DFT results

## LiAlC [F-43m], carriers: electrons
full matrix elements in PBEsol, on HSE06's bands results
electron mobility from full matrix elements: 1100 cm²/(V s)